r²SCAN run on rhombohedral SrNiPt₂Ga₄ (space group No. 166) finished: shear modulus = 31.8 GPa, Young's modulus = 85.1 GPa, Poisson ratio = 0.34, density = 9.44 g/cm³, hydrostatic bulk modulus = 83.0 GPa, universal anisotropy index = 3.8